Cr2CoAs2O10 (P2_1/c); PBE+U; volume per atom: 12.4 Å³/atom
LiCoTi2F11 (C2/m); PBE+U; ΔH_f: -3.37 eV per atom
Ga3AlAs4 (Amm2), at 2 GPa; HSE03; calculated lowest direct band-gap energy E_dir: 1.298 eV; vs expt.: Ga0.75Al0.25As (alloy, F-43m): band gap 1.81 eV (film, 300 K, direct, reflectivity)
Li5NCl2 (R-3m), at a pressure of 3 GPa; DFT (PBEsol); ΔV/V: -6.347 %
InGaSe2 (I222); rSCAN (remark: doubtful: it includes the strain energy of another functional's geometry); ΔH_f: -0.51 eV per atom
CrTiN2 (R-3m); DFT (PBEsol); mass per unit volume: 5.998 g cm⁻³; average distance from each atom to its closest neighbor: 2.060 Å
ReWO6 (P4/mmm), Pmm2 starting configuration; DFT (PBEsol); mass per unit volume: 7.122 g cm⁻³; average distance from each atom to its closest neighbor: 1.886 Å; a-axis lattice constant: 3.787 Å; unit cell dimension c: 7.577 Å; smallest separation between any tungsten atom and another atom: 1.893 Å
NiCoSb6 (C2/m), -1% biaxial strain parallel to (001); DFT (PBEsol); density of electronic states g(E) within roughly 0.4 eV on either side of the Fermi level: 0.395 states/eV per atom; E_strained − E_unstrained: 2.266 meV/atom; mean in-plane normal stress in the tension-positive convention: -1.661 GPa
HgCd4Se5 (I-4m2); DFT (PBEsol); ΔH_f: -0.49 eV per atom
Ba2Eu2Al5 (P63/mmc); PBE+U; magnetic moment per atom: 1.68 μB/atom
NiO (nickel oxide) (P4/nmm); r²SCAN+rVV10; density of electronic states g(E) within roughly 0.2 eV on either side of the Fermi level: 0.517 states/eV per atom; average v_F: 3.791 10⁵ m/s; spin polarization near the Fermi level: 3.59 %; maximum local spin moment: 0.864 μ_B; vs expt.: NiO (rock salt, Fm-3m): ordered moment 2 μB (for Ni)
ZnSn3O4 (P4mm); PBE+D3(BJ); conduction-band effective mass: 0.49 m_e
hcp cadmium (P6_3/mmc), at a pressure of 3 GPa; DFT (PBEsol); a-axis lattice constant: 2.915 Å; mass per unit volume: 9.241 g cm⁻³; average distance from each atom to its closest neighbor: 2.915 Å; shortest center-to-vertex distance in the Cd coordination polyhedron: 2.915 Å; longest Cd bond length in the first coordination shell: 3.220 Å; ΔV/V: -4.629 %; vs expt.: Cd (P63/mmc) at ambient pressure: a = 2.98 Å; Cd (distorted hexagonal, P63/mmc) at ambient pressure: density 8.65 g/cm³
TcOsO6 (P4/mmm), uniaxial [001] strain of +0.5%; DFT (PBEsol); a-axis lattice constant: 5.275 Å; unit cell dimension c: 3.745 Å; mass per unit volume: 6.121 g cm⁻³; average distance from each atom to its closest neighbor: 1.866 Å; shortest center-to-vertex distance in the Tc coordination polyhedron: 1.867 Å; longest Tc bond length in the first coordination shell: 1.872 Å
PdTiSi2 (P2_1/m), at a pressure of 6 GPa; DFT (PBEsol); volume per atom: 14.1 Å³/atom
MgCAg3 (Pm-3m); MACE-MPA-0 (machine-learned potential); ΔH_f: 0.61 eV per atom